DFT results

Formula & Space group & System & Functional & Result \\
\hline
TaMoN & P4/nmm, tetragonal & (110) in-plane biaxial strain of -2.25% & DFT (PBE) & density of states within about 0.2 eV of the Fermi level 0.251 states/eV per atom; energy relative to the unstrained cell 27.59 meV/atom; mean in-plane stress, positive in tension -16.81 GPa \\
FeS & P6$_3$/mmc, hexagonal & - & DFT (PBEsol) & density of states within about 0.2 eV of the Fermi level 1.044 states/eV per atom; mean Fermi velocity 2.563 10⁵ m/s \\
AlB2-type YB$_2$ & - & - & DFT-LDA & density of states within about 0.2 eV of the Fermi level 0.336 states/eV per atom; mean Fermi velocity 5.947 10⁵ m/s \\
anti-rutile Ti$_2$N & - & under uniaxial strain of -3% in the [100] direction & DFT (PBE) & density of states within about 0.2 eV of the Fermi level 0.491 states/eV per atom; energy relative to the unstrained cell 6.575 meV/atom; uniaxial stress, positive in tension -5.775 GPa \\
rutile VO$_2$ & - & - & DFT (r2SCAN) & density of states within about 0.2 eV of the Fermi level 0.458 states/eV per atom; spin polarisation near the Fermi level 100 %; largest spin moment on one atom 1.125 μB \\
Nb$_2$Zr$_2$N$_3$ & I4/mmm, tetragonal & under uniaxial strain of +2.4% in the [110] direction & DFT (PBE) & density of states within about 0.2 eV of the Fermi level 0.473 states/eV per atom; energy relative to the unstrained cell 6.720 meV/atom; uniaxial stress, positive in tension 6.991 GPa \\
CoGe$_2$ & I4/mmm, tetragonal & - & DFT-LDA & density of states within about 0.2 eV of the Fermi level 0.584 states/eV per atom; mean Fermi velocity 4.910 10⁵ m/s \\
W$_3$Mo$_5$ & Cmm2, orthorhombic & under uniaxial strain of +1.2% in the [100] direction & WC & density of states within about 0.2 eV of the Fermi level 0.606 states/eV per atom \\